RPBE on rescaled r2SCAN geometries predicts that a freestanding (111) thin film (t = 1.19 nm) of Ag in Fm-3m (5 atomic planes, ordered array of 6.9 Cl adatoms per nm² on the upper surface, at 300 K, current flow in the [10-1] direction) (remark: not checked against measurements; the adsorbed atoms are so close that they probably repel and overlap) has a conductance per unit width in the ballistic limit (Fermi energy shifted by -0.2 eV) of 10.2 G₀/nm, a conductance per unit width in the ballistic limit (Fermi energy shifted by -0.1 eV) of 9.96 G₀/nm, a conductance per unit width in the ballistic limit (Fermi energy shifted by +0.1 eV) of 9.73 G₀/nm and a conductance per unit width in the ballistic limit (Fermi energy shifted by +0.2 eV) of 9.33 G₀/nm. r2SCAN predicts that a freestanding (100) thin film (t = 3.15 nm) of PtAl2 in Fm-3m (thickness 21 atomic layers, two Al-terminated surfaces, T = 300 K, I ∥ [011]) (remark: not checked against measurements) has a conductance per unit width in the ballistic limit (Fermi energy shifted by -0.2 eV) of 32.9 G₀/nm, a conductance per unit width in the ballistic limit (Fermi energy shifted by -0.1 eV) of 32.3 G₀/nm, a conductance per unit width in the ballistic limit (Fermi energy shifted by +0.1 eV) of 31.2 G₀/nm and a conductance per unit width in the ballistic limit (Fermi energy shifted by +0.2 eV) of 30.4 G₀/nm.